{"formula": "K3Sc2NpTe6", "sg": "C2/m", "xc": "r2SCAN+rVV10", "occupied Np 5f band centre relative to the VBM [eV]": -0.51, "number of 5s electrons per tellurium atom in filled states": 1.7, "occupied Te 5s band centre relative to the VBM [eV]": -10.65, "number of 5p electrons per tellurium atom in filled states": 4.8, "occupied Te 5p band centre relative to the VBM [eV]": -2.25}
{"formula": "CsK2AcI6", "sg": "R3, rhombohedral", "xc": "r2SCAN+rVV10", "occupied Ac 5f band centre relative to the VBM [eV]": -1.29, "number of 5p electrons per iodine atom in filled states": 5.5, "occupied I 5p band centre relative to the VBM [eV]": -0.67}
{"formula": "Cs2KPBr6", "sg": "P21/c", "xc": "r2SCAN+rVV10", "occupied Br 4p band centre relative to the VBM [eV]": -1.66}
{"formula": "SrAgBiS3", "sg": "P21/m", "xc": "r2SCAN+rVV10", "occupied S 3p band centre relative to the VBM [eV]": -2.48}
{"formula": "Ag2GeTe3", "sg": "Cc, monoclinic", "xc": "r2SCAN+rVV10", "occupied Te 5s band centre relative to the VBM [eV]": -11.44, "number of 5p electrons per tellurium atom in filled states": 4.4, "occupied Te 5p band centre relative to the VBM [eV]": -2.91}
{"formula": "LiLaBiH", "sg": "P4/nmm, tetragonal", "xc": "r²SCAN", "occupied Bi 6p band centre relative to the VBM [eV]": -2.17, "number of 1s electrons per hydrogen atom in filled states": 1.1, "occupied H 1s band centre relative to the VBM [eV]": -4.71}
{"formula": "Rb3(B12H12)Cl", "sg": "R-3m, rhombohedral", "xc": "r²SCAN", "occupied Cl 3p band centre relative to the VBM [eV]": -0.17}
{"formula": "Ag3Bi7S12", "sg": "C2/m, monoclinic", "xc": "r²SCAN", "occupied S 3p band centre relative to the VBM [eV]": -2.93}
{"formula": "MnAl2Te4", "sg": "Pnma", "xc": "r2SCAN+rVV10", "occupied Te 5p band centre relative to the VBM [eV]": -3.02}
{"formula": "La2TiS5", "sg": "Pnma, orthorhombic", "xc": "r²SCAN", "occupied S 3p band centre relative to the VBM [eV]": -2.76}
{"formula": "NaPtUS3", "sg": "Cmcm, orthorhombic", "xc": "r²SCAN", "occupied S 3p band centre relative to the VBM [eV]": -3.53}
{"formula": "ordered Rb0.5Li0.5PuS2", "sg": "Cmcm, orthorhombic", "xc": "r²SCAN", "occupied S 3p band centre relative to the VBM [eV]": -3.06}